| Formula | Symmetry | Case | experimental value | Method | Remark | Theoretical band gap [eV] |
|---|---|---|---|---|---|---|
| YScAgCu | - | (110) film, about 10 Å thick, with Lu for the outermost Y | - | HSE06 | - | 0.00 |
| Hf3ZrRh2 | P4/mmm | (110) surface, 6.9 Å film | - | r²SCAN | - | 0.00 |
| Nd2CuZn4Ga3 | P-4m2 | - | - | r²SCAN | - | 0.00 |
| YScIn4N6 | C2/m | - | - | PBEsol | - | 0.65 |
| SrNi4P2 | - | (001) film, about 9 Å thick (on the ordered crystal's own axes), with Zr for the outermost Sr | - | HSE06 | - | 0.00 |
| SiGe | Fmmm | (110) surface, 12.7 Å film, hydrogen-capped | Si0.5Ge0.5 (alloy, amorphous): optical gap = 1.45 eV (film, hydrogenated a-Si,Ge:H, about 50 at.% Ge, glow discharge, Tauc plot) | r²SCAN | - | 0.85 |
| Hf2PtSe3Te3 | Cm | sheet, 2 layers | - | HSE06+D3 | doubtful: the cells may differ in a second way, such as a distortion that only some of them made, so their differences needn't come from the stated change | 0.81 |
| Zr4InSiC2 | P-6m2 | (11-20) surface plane, 8.3 Å thick layer | - | r²SCAN+D3(BJ) | - | 0.00 |